Calculated properties

- TlAl(SO₄)₂ (space group P3̄m1), (011̄2) surface, outermost layer O, subsurface O, S, 2 O, O, TlAl, O and S, from the bulk band edges: HSE06 E_vac − E_CBM 1.85 eV
- K₂PtBr₄ (space group P4/mmm), (110) surface, outermost layer a half layer of K, subsurface Br, from the bulk band edges: HSE06 E_vac − E_CBM 2.54 eV
- Ag₂CdZn₃Ga₂S₈ (space group P1), (010) surface, outermost layer CdZnS₂, subsurface GaS, from the bulk band edges: HSE06 E_vac − E_CBM 3.98 eV
- Ca2Al2SiO7 (space group P21), (001) surface, ending in O over CaSiO, from the bulk band edges: r2SCAN E_vac − E_CBM 2.08 eV
- rhombohedral K2LiAlF6 (space group R-3m), (01-12) surface, ending in K over F, from the bulk band edges: HSE06 E_vac − E_CBM -1.38 eV
- MgCd3S4 (space group P-43m), (210) surface, ending in half a plane of Cd over half a plane of S, Mg (out of MgCd) and 2 S, from the bulk band edges: r2SCAN+rVV10 E_vac − E_CBM 3.96 eV
- AgCuIn2Te2Se2 (space group C2), (110) surface, ending in Te over In, from the bulk band edges: r2SCAN+rVV10 E_vac − E_CBM 4.85 eV
- SrC₂-II, (101̄) surface, outermost layer C, subsurface Sr, from the bulk band edges: r2SCAN E_vac − E_CBM 2.69 eV
- RuGa₃ (space group P4₂/mnm), (100) surface, outermost layer a half layer of Ga, subsurface RuGa₂, from the bulk band edges: r2SCAN E_vac − E_CBM 4.21 eV
- B (space group Pnnm), (011) surface, outermost layer B, subsurface B, B and B, from the bulk band edges: r2SCAN E_vac − E_CBM 3.49 eV
- Ag₂InGaS₄ (space group I4̄), (102) surface, outermost layer Ag₂InGaS₃, subsurface S, from the bulk band edges: HSE06 E_vac − E_CBM 4.66 eV
- Cd₃BeTe₄ (space group P4̄3m), (110) surface, outermost layer Te, subsurface 2 Cd, from the bulk band edges: HSE06 E_vac − E_CBM 3.58 eV
- RbCuCl3 (space group C2/c), (001) surface, ending in Cl over Cu, from the bulk band edges: r2SCAN E_vac − E_CBM 6.50 eV
- Zn₂P₂Se₆ (space group R3̄), (101̄4) surface, outermost layer Se (out of ZnSe₂), subsurface ZnSe (out of ZnSe₂) and P, from the bulk band edges: r2SCAN+rVV10 E_vac − E_CBM 4.17 eV
- CuAlTeO₆ (space group P4₂nm), (100) surface, outermost layer 3 O, subsurface CuAlTe, pattern: 1 of 2 that end so, from the bulk band edges: HSE06 E_vac − E_CBM 6.84 eV
- B1 BaSe, (210) surface, outermost layer BaSe, subsurface BaSe, from the bulk band edges: r2SCAN+rVV10 E_vac − E_CBM 2.33 eV [measured: BaSe (cubic, Fm-3m): electron affinity 0.95 eV (298 K)]